AuAg9InSn in P4mm, neutral Ag vacancy (next to 8 Ag and 4 Au), 24-atom cell, from the pure elements by PET-OMat-S (machine-learned potential) → formation energy E_f 0.63 eV
titanium dioxide (10-11) in P3121, 7.8 Å film by PBE → surface energy γ 0.32 J m-2 [expt.: TiO2 (rutile, P42/mnm): mean surface energy = 2.2 J/m² (surface enthalpy)]